Simulation summary

α-cristobalite SiO2(101) with 4.9 single silanols per nm², reaction O-BEt2* + O3 → O-BEt(OOOEt)* (oxidant's insertion; following O-H* + BEt3 → O-BEt2* + C2H6; the grafted B is bonded to one O of the surface), 1.63 nm² cell | ωB97M-V//r2SCAN+rVV10 (remark: not checked against measurements; a state may be no true minimum; an electron probably moves on adsorption; the surface has already gained unpaired spins) | E_ads of the unreacted molecule (negative = bound) -0.40 eV
monoclinic HfO2 [P21/c], Lu on Hf's site next to a vacancy of O, in its lowest form at each charge | r2SCAN (remark: not checked against measurements) | V_rel (q = +1, EF = VBM) 3.3 Å³ | trace of the relaxation volume tensor for q = +1, EF at the CBM 4.2 Å³ | sensitivity of the defect formation energy to biaxial tensile strain in the (001) plane, charge state +1, electron chemical potential at the VBM -39 meV/% | strain derivative of the defect formation energy under uniaxial tension along [100], charge state +1, Fermi level at the VBM 1 meV/%